Calculated properties

formula; space group; case; method; remark; result
SrAgSn; #44; -; HSEsol; -; electronic density of states near the Fermi level (within about 0.2 eV) 0.277 states/eV per atom
ordered Al0.5In0.5N; #31; -; r2SCAN meta-GGA; -; "polycrystalline transverse sound velocity 3.971 km s⁻¹; Debye temperature derived from elastic moduli 563.9 K"
TiPTe; #71; -; MS0; -; electronic density of states near the Fermi level (within about 0.2 eV) 0.104 states/eV per atom
WAl2; #63; -; HSE06 hybrid DFT; doubtful: it includes the strain energy of another functional's geometry; ΔE_f -0.14 eV atom⁻¹
Hf3VCN3; #47; -; r2SCAN meta-GGA; doubtful; ΔE_f -1.66 eV atom⁻¹
HfNiCuIn; #216; (001) in-plane biaxial strain of -1%; r2SCAN meta-GGA; -; volume per atom 15.4 Å3/atom
CdY2Ag; #225; -; N12; -; volume per atom 24.4 Å3/atom
SrRuCdH6; #160; -; PBE0; -; volume per atom 11.2 Å3/atom
Be2CdHgS4; #82; -; LAK; -; calculated lowest direct bandgap 2.575 eV
Y3CuIn2Al3; #189; -; DFT (PBEsol); -; room-temperature resistivity 37.9 μΩ-cm
Hf3S4Se2; P3m1; -; MACE-MPA-0+D3(BJ) (machine-learned potential); without LO-TO splitting; highest optical phonon frequency at Γ 325 1/cm
Ca2SiGeO6; #225; -; MACE-MPA-0 (machine-learned potential); -; "Voigt–Reuss–Hill shear modulus 137.9 GPa; modulus of elasticity (Hill average) 329.0 GPa; C11 304.8 GPa; C12 115.7 GPa; C44 177.6 GPa; Poisson's ratio ν_H in the Hill approximation 0.193"
HfTa2S4Se2; #164; -; DFT-LDA; -; electronic density of states near the Fermi level (within about 0.2 eV) 0.483 states/eV per atom
As2SSe2; #166; (0001) in-plane biaxial strain of +1.5%; DFT-LDA; -; calculated lowest direct bandgap 0.282 eV
CaAlF6; #225; -; HSE06 hybrid DFT; -; "electronic density of states near the Fermi level (within about 0.2 eV) 1.219 states/eV per atom; Voigt–Reuss–Hill shear modulus 19.76 GPa; modulus of elasticity (Hill average) 53.35 GPa; C11 138.0 GPa; C12 19.81 GPa; C44 7.43 GPa"
Pd2CuIn; #123; -; DFT (PBEsol); -; Debye temperature derived from elastic moduli 332.8 K
NbNi2; Immm; -; r2SCAN meta-GGA; -; volume per atom 12.8 Å3/atom
ZrPdAl2; Cmcm; -; PET-OMat-S (machine-learned potential); -; volume per atom 17.3 Å3/atom
K6O2S; #162; under 1.5 GPa pressure; r2SCAN meta-GGA; -; volume per atom 28.4 Å3/atom
CaPd3Au2; #191; -; DFT (PBEsol); -; "electronic density of states near the Fermi level (within about 0.2 eV) 0.498 states/eV per atom; Voigt–Reuss–Hill shear modulus 52.70 GPa; modulus of elasticity (Hill average) 139.3 GPa; C11 188.4 GPa; C12 92.18 GPa; C13 87.98 GPa"
ZnTe; #181; +2.25% uniaxial deformation along [0001]; PET-MAD-S 1.6 (machine-learned potential); -; frequency of the lowest Γ-point optical mode (negative values denote imaginary frequencies) 52.81 1/cm
NaCaClBr2; #63; -; GW (G₀W₀@HSE06); -; calculated band gap E_g 7.03 eV
FeCo2Ga4; I4/mmm; -; DFT-LDA; -; maximum local spin moment 0.000 μ_B
K2HOCl; #11; +1% uniaxial deformation along [001]; DFT (PBEsol); -; "frequency of the lowest Γ-point optical mode (negative values denote imaginary frequencies) 57.05 1/cm; orientationally averaged electronic relative permittivity ε_r,∞ 2.426; directionally averaged long-wavelength refractive index 1.557"